Simulation summary

[PBE] thortveitite-type cadmium pyrovanadate, oxygen-site phosphorus (P_O) (site 1 of 3), 1 in every 21 substituted: substitution energy E_sub = 5.96 eV
[PBE] Ag3Li3Ga2 in P-6m2, No. 187, silver-site indium (In_Ag), 1 in every 9 substituted (remark: doubtful: it includes the strain energy of another functional's geometry): substitution energy E_sub = -0.01 eV
[PBE] silicon carbide in Imm2, No. 44, silicon-site aluminum (Al_Si), doped at 1 in 16, biaxially strained by -3% in the (110) plane (remark: doubtful: it includes the strain energy of another functional's geometry): substitution energy E_sub = 1.81 eV
[revPBE] LiBr in I4/mmm, S substituting for Br, under +2% of biaxial strain in the (001) plane, 1 in 16 (remark: doubtful: it includes the strain energy of another functional's geometry): substitution energy E_sub = 2.64 eV
[PBE] ScZnAlO4 in R3m, No. 160, aluminum-site silicon (Si_Al), 1 in every 4 substituted (remark: doubtful: it includes the strain energy of another functional's geometry): substitution energy E_sub = 3.36 eV
[PBE+D3(BJ)] NbMoSe4 in P-6m2, No. 187, molybdenum-site tungsten (W_Mo), 1 in every 4 substituted: substitution energy E_sub = 0.36 eV
[PET-OMAD-S (machine-learned potential)] CdInAlO4 in R3m, No. 160, aluminum-site tin (Sn_Al), 1 in every 4 substituted: substitution energy E_sub = 3.81 eV
[LDA] GeSi3O8 in Pmmm, No. 47, silicon-site indium (In_Si) (site 2 of 3), 1 in every 12 substituted (remark: doubtful: it includes the strain energy of another functional's geometry): substitution energy E_sub = 6.91 eV
[AM05] Al2AsSb in R3m, Cd substituting for Al (next to 3 As and 1 Sb), 1 in 14 (remark: doubtful: it includes the strain energy of another functional's geometry): substitution energy E_sub = 0.74 eV
[PBE] BaYCu2O5 in P4/mmm, No. 123, copper-site lithium (Li_Cu), 1 in every 8 substituted: substitution energy E_sub = -1.69 eV
[optB88-vdW] SnMoS4 in Pmmn, No. 59, sulfur-site arsenic (As_S) (next to 2 Mo and 1 Sn), 1 in every 16 substituted (remark: doubtful: it includes the strain energy of another functional's geometry): substitution energy E_sub = 1.11 eV
[PBE] KHgSb in P-6m2, No. 187, mercury-site silver (Ag_Hg), 1 in every 8 substituted: substitution energy E_sub = 0.24 eV